DFT results

At the r2SCAN meta-GGA level, Sc5Hf4N6 in R-3m shows an atomic volume of 14 Å³ per atom.
According to r2SCAN meta-GGA, Ca2 O5 Sc2 in Pbam has an atomic volume of 12 Å³ per atom.
At the r2SCAN meta-GGA level, Cu5 Pd1 Se4 in P-4 shows an atomic volume of 18 Å³ per atom.
At the r2SCAN meta-GGA level, P1 Rh1 Si1 in Pmn2₁ shows an atomic volume of 15 Å³ per atom.
According to r2SCAN meta-GGA, RbGd2H2O2 in P63/mmc has an atomic volume of 15 Å³ per atom.
At the DFT (PBEsol) level, Ta13W6Tl in P4/nmm shows an atomic volume of 17 Å³ per atom.
According to r2SCAN+rVV10, B9 Li2 N9 Se8 Sn4 in P3m1 has an atomic volume of 16 Å³ per atom.
At the r2SCAN meta-GGA level, Ba2 Ga1 N4 V1 in Cmc2₁ shows an atomic volume of 17 Å³ per atom.